First-principles data

According to HSE06 hybrid DFT, a rhenium atom occupying a hafnium lattice site (Re_Hf) in monoclinic hafnium oxide in P2₁/c, no. 14 (net magnetization 3 μB (q = 0), 2 μB (q = -1)) (remark: such energies were too low in their lab check) has a photon energy of vertical emission on electron capture at charge 0, if radiative of 0.25 eV and a vertical absorption energy for exciting an electron from the defect at charge -1 to the conduction band of 1.91 eV.
According to transition-state theory on optB88-vdW//r2SCAN+rVV10, imidazole adsorbed on amorphous Si3N4 with 4.3 NH2 and 4.3 NH per nm² (1.16 nm² cell, gas at 10 Pa) (remark: not checked against measurements; one patch of a glass that a learned potential made; the slab has a lower form) has a log₁₀ of the equilibrium fractional surface coverage of the undissociated molecule at 250 °C, reactions excluded of -4.2.
At the r2SCAN+rVV10 level, a C atom (bonded to 3 H and C; one of 3 alike) of gaseous triethylphosphine (PEt3) (isolated molecule) shows a C–H bond length of 1.09 Å and a bonded C–C distance of 1.53 Å.
According to rev-vdW-DF2//r2SCAN+rVV10, the reaction C4H9S* → C4H9* + S* at a full inhibitor layer of butanethiol (bound by BuSH → C4H9S* + ½ H2; 5.9 per nm²) on clean Mo(110) surface (1.54 nm² periodic slab model) (remark: r2SCAN+rVV10 missed its lab check on layers' densities and losses; the products may lie far above their lowest places) has a reaction energy to the adsorbed products of -0.01 eV.
At the RPBE//r2SCAN+rVV10 level, the reaction Si2H6(g) → SiH3* + SiH3* (dissociative adsorption) at the two atoms of one dimer (bare Si and bare Si) on otherwise H-covered Si0.5Ge0.5(001)-2×1, strained to the lattice of Si (−2.0%) (2.36 nm² cell) (remark: not checked against measurements; one random arrangement of the alloy) shows a binding energy before reaction (negative if bound) of 0.16 eV and an energy of reaction, from isolated reactants to product of -1.79 eV.
At the r2SCAN meta-GGA level, an O atom (bonded to 1 In, 1 Ga and 1 Zn at 1.80 to 2.13 Å) in amorphous multicomponent oxide with In, Ga and Zn cations in a mole ratio of 4:1:1 (pristine, quenched model 1) (remark: such values missed their lab check; a learned potential made the glass) shows a nuclear quadrupole coupling constant C_Q of ¹⁷O of 4.67 MHz and a quadrupolar asymmetry parameter ηQ of 0.30.
According to rev-vdW-DF2, the band of the rock of NH2 bonded to Hf and Si (one mode per cell) at the reacting site after the step N-H* + HfCl4 → N-HfCl3* + HCl on Si(100)-(2×1), with one NH2 and one H on each dimer, and every NH2 on the same side of the row (1.2 nm² cell) (remark: the product may have lower forms) has a harmonic frequency of 561 cm^-1.
At the CCSD(T)//ωB97X-D3(BJ) level, the gas-phase dissociative ionization e⁻ + GaMe(OEt) → GaMe + OEt⁺ (rearranged) + 2 e⁻ (remark: not checked against measurements) shows a thermodynamic threshold (T = 0 K) of 8.66 eV.
At the r2SCAN+rVV10 level, Se-doped wurtzite ZnO (4.17% anion substitution) (Zn₄₈O₄₆Se₂ supercell, zero stress, monodomain) (remark: not checked against measurements) shows an elastic constant C11 of 203 GPa, an elastic constant C12 of 126 GPa, an elastic constant C13 of 112 GPa, an elastic constant C33 of 220 GPa and an elastic constant C44 of 36 GPa.
At the PBEsol + a Boltzmann size-effect model level, Al2 Pt3 Sr1 in P6/mmm, no. 191 (J ∥ [112̄0] on (0001), single crystal, Fuchs-Sondheimer-type diffuse surfaces with p = 0) (remark: not checked against measurements; its bulk resistivity comes from a calculation that missed its lab check; the lattice has imaginary phonons at 295 K in one or more functionals) shows a thin-film resistivity at 295 K and 5 nm thickness of 50.5 uOhm cm, a thin-film resistivity at 295 K and 10 nm thickness of 40.0 uOhm cm and a thin-film resistivity at 295 K and 20 nm thickness of 33.7 uOhm cm.
At the RPBE-D3//r2SCAN+rVV10 level, SiH2(NMe2)2 adsorbed on α-cristobalite SiO2(101) with 2.4 OSiMe3 and 2.4 OH per nm² (coverage 0.61 per nm², intact) (remark: not checked against measurements; distant slab atoms move, so it may depend on the cell's size; one of several forms of this termination) shows an E_slab+ads − E_slab − E_ads,free of -0.59 eV.
According to r2SCAN+rVV10, an unsupported 8-cation-layer (011) slab cleaved from ferroelectric o-ZrO₂ (Pca21) (polar along c, each face carrying 2 H₂O per 38 Å² surface cell) (remark: not checked against measurements; it may have no barrier to the lower form; only metastable) has an avg. OH–cation bond length (CN 2, negative polar face) of 2.20 Å, an avg. Bader partial charge of OH (bound to 2 cations, negative polar surface) of -0.72 e, an avg. H₂O–cation bond length (H₂O bound to 1 cation, negative polar face) of 2.28 Å and an average net Bader charge of 1-fold cation-coordinated H₂O at the negative polar surface of 0.03 e.